Computed values

Compound & Symmetry & Case & Theory & Result \\
\hline
GaAl$_2$P$_3$ & P31m & Ge$_\text{Ga}$, substitution level 1/6 & r2SCAN & a-axis lattice constant 6.699 angstrom; lattice parameter c 6.341 angstrom; doped-site bond distance d$_{avg}$, averaged over the 4 nearest neighbours 2.409 angstrom; volume change per atom 0.292 % \\
KAsF$_6$ (potassium hexafluoroarsenate) & C2/m & (001)-oriented surface, 8.4 Å thick layer & HSE06 & mean distance to the closest neighbouring atom 1.854 angstrom; slab thickness d between the centres of the outermost atoms 6.308 angstrom; minimum interatomic distance 1.717 angstrom \\